tetragonal ZnGa₃Al₁₂ (space group P4/mmm, No. 123), indium at the aluminum position (site 3 of 5), substitution level 1/24 | r²SCAN | electronic DOS in a window of about ±0.4 eV centered on the Fermi energy: 0.343 states/eV per atom
InGa5Sb6 (space group P1), neutral Sb vacancy (site 2 of 6), 24-atom cell | HSE06 | calculated E_LUMO − E_HOMO: 0.000 eV
Ir, (0001)-oriented slab, with a thickness of about 13 Å | HSE06 | electronic DOS in a window of about ±0.2 eV centered on the Fermi energy: 0.807 states/eV per atom
monoclinic Y₄GeBiSe₂ (space group P2/m, No. 10) | rev-vdW-DF2 | electronic DOS in a window of about ±0.4 eV centered on the Fermi energy: 0.287 states/eV per atom
tetragonal Mg₂ZrFeRh₄ (space group P4/mmm, No. 123), indium at the magnesium position (site 2 of 2), substitution level 1/8 | MACE-MPA-0 (machine-learned potential) | ΔE_sub: 0.17 eV
monoclinic NaTi₅Se₈ (space group C2/m, No. 12), neutral vacancy on the selenium sublattice (site 4 of 4), calculated in a cell of 28 atoms | r²SCAN-L | electronic DOS in a window of about ±0.4 eV centered on the Fermi energy: 0.759 states/eV per atom
orthorhombic TaPd₂ (space group Immm, No. 71), (010) slab, d_slab = 3.8 Å | rev-vdW-DF2 | electronic DOS in a window of about ±0.2 eV centered on the Fermi energy: 1.096 states/eV per atom
tetragonal TaNbO₅ (space group P4/nmm, No. 129) | PBEsol | median photon energy of the optical transitions: 6.322 eV
cubic ScZrRuFe (space group F4̄3m, No. 216), (110) slab, d_slab = 4.5 Å | PBEsol+DMFT | largest paramagnetic-state d-shell local moment at long times: 1.393 μB | largest instantaneous d-electron local moment: 2.124 μB | quasiparticle mass enhancement factor m*/mb: 2.076
tetragonal AgBiOSe (space group P4/nmm, No. 129), neutral vacancy on the selenium sublattice, calculated in a cell of 32 atoms | r²SCAN | avg. 1NN radial relaxation around the defect (+ outward, − inward): -0.393 angstrom | maximum displacement of a host atom from its unrelaxed position: 1.029 angstrom
tetragonal Ta₄PtNi (space group P4/mcc, No. 124) | HSE06 | electronic DOS in a window of about ±0.4 eV centered on the Fermi energy: 0.610 states/eV per atom
CdZn2Se2Te (space group P3m1), neutral Cd vacancy, 24-atom cell, from the pure elements | r²SCAN+SOC (remark: doubtful: it includes the strain energy of another functional's geometry) | E_f: 3.00 eV
Sr2Pt3Zn4In (space group C222), Ni substituting for Zn (site 1 of 3), 1 in 12 | PBEsol | a-axis length: 5.850 angstrom | b-axis length: 5.896 angstrom | unit-cell edge length c: 11.38 angstrom | average nearest-neighbor distance at the 4-coordinate dopant site: 2.536 angstrom | change in cell volume per atom: -0.872 %
orthorhombic TiNbGaAl (space group Pmmm, No. 47), tin at the aluminum position, substitution level 1/8 | HSE06 | electronic DOS in a window of about ±0.4 eV centered on the Fermi energy: 0.411 states/eV per atom
monoclinic TiGeO₄ (space group P2₁/c, No. 14), (001) slab, d_slab = 9.8 Å | HSE06 | calculated minimum direct band gap: 3.636 eV
monoclinic ordered Si₀.₅Ge₀.₂₅Sn₀.₂₅ (space group P2/m, No. 10), antimony at the silicon position (next to 1 Ge and 3 Si), substitution level 1/16 | r²SCAN | a-axis length: 7.159 angstrom | b-axis length: 4.128 angstrom | unit-cell edge length c: 7.110 angstrom | average nearest-neighbor distance at the 4-coordinate dopant site: 2.704 angstrom | change in cell volume per atom: 2.445 %